Simulation summary

α-cristobalite SiO2(101) with 4.9 single silanols per nm², reaction O-WF5* + H2O → O-WF4(OH)* + HF (co-reactant's ligand exchange; following O-H* + WF6 → O-WF5* + HF; the grafted W is bonded to one O of the surface), 1.63 nm² cell
functional: r2SCAN+rVV10
d(W-O) of the new bond, product: 1.85 angstrom
d(H-O) of the new bond, product: 0.97 angstrom

amorphous Al2O3 with 7.2 OH per nm², reaction WCl5 → WCl4* + Cl*, 1.11 nm² cell
functional: r2SCAN+rVV10
remark: one patch of a glass that a learned potential made; other bonds change too; the product is barely a minimum; the slab has a lower form
d(W–O) of the new bond in the product: 1.74 angstrom
d(Cl–Al) of the new bond in the product: 2.29 angstrom